## MoS4Te2W2 [P3m1, #156]
r²SCAN+rVV10 shifted to the HSE06 gap results
refractive index n (λ → ∞): 3.69
ε∞: 13.6
refractive index at a wavelength of 589 nm: 4.33
Δn(λ → ∞): 0.948
optical birefringence at 589 nm: 1.402
energy at which direct absorption first reaches 1 per micrometre: 1.19 eV

## Hg5TeTl2 [Cm, #8]
r²SCAN results
DOS at the Fermi level: 0.063 per eV per atom

## C10H12I4N2Pb [P2_1/c, #14]
r²SCAN+rVV10 results
elastic stiffness C44: 8.5 GPa
elastic stiffness C55: 5.3 GPa
elastic stiffness C66: 5.3 GPa
elastic stiffness C15: 2.2 GPa
elastic stiffness C25: -0.6 GPa
elastic stiffness C35: -0.2 GPa

## CeCu2Se4Tl2 [C2/m, #12]
r²SCAN+rVV10 results
occupation n_6s per Tl atom: 1.9
occupied Tl 6s band center relative to the valence band maximum: -5.00 eV
occupation n_6p per Tl atom: 1.0
occupation n_5d per Ce atom: 2.2
occupation n_4f per Ce atom: 1.1
occupied Ce 4f band center relative to the valence band maximum: -1.08 eV

## CeK2LaO4 [P2/m, #10]
r²SCAN+U results
atomic volume: 18.3 Å³ per atom

## SnY [Pnma, #62]
r²SCAN results
average interband ε₂ between 800 and 2500 nm: 20

## CoB (cobalt monoboride) [Cmcm, #63]
r²SCAN results
DOS at the Fermi level: 0.30 per eV per atom

## BaZnSe2 [Pnma]
r²SCAN+rVV10 shifted to the HSE06 gap results
energy at which direct absorption first reaches 1 per micrometre: 3.13 eV
calculated absorption onset energy minus bandgap: 0.36 eV
energy at which direct absorption first reaches 10 per micrometre: 3.75 eV
direct absorption coefficient at 589 nm: 0.00 per μm
ideal solar cell efficiency η (thickness L = 0.5 μm, direct absorption): 3.7 %

## B2HoRu [Pnma, #62]
r²SCAN results
B–B nearest-neighbor distance: 1.75 angstrom
distance between the nearest ruthenium and boron atoms: 2.23 angstrom
distance between the nearest holmium and boron atoms: 2.61 angstrom

## As2MgPd7Sb2 [I4/mmm, #139]
r²SCAN results
atomic volume: 19.1 Å³ per atom

## Hf2In3Ir2Zr [Amm2, #38]
r²SCAN results
elastic stiffness C11: 170 GPa
elastic stiffness C12: 108 GPa
elastic stiffness C13: 108 GPa
elastic stiffness C22: 226 GPa
elastic stiffness C23: 112 GPa
elastic stiffness C33: 229 GPa

## V11CrB8 [P2/m]
r²SCAN results
partial DOS of V 3d states at EF per eV and V atom: 0.35
partial DOS of Cr 3d states at EF per eV and Cr atom: 0.37
partial DOS of B 2p states at EF per eV and B atom: 0.044

## Ni4ScSi4Zr2 [Immm, #71]
r²SCAN results
formation energy from the elements: -0.89 eV atom⁻¹

## villiaumite (sodium fluoride)
r²SCAN results
⟨V_Bader⟩(Na): 7.8 Å3
⟨V_Bader⟩(F): 16.5 Å3

## Mn2Pd8Sc [C2/m, #12]
r²SCAN results
distance between the nearest manganese and palladium atoms: 2.66 angstrom
distance between the nearest scandium and palladium atoms: 2.73 angstrom

## Y2Pd3AgSn4 [P-4m2]
r²SCAN results
formation energy from the elements: -0.64 eV atom⁻¹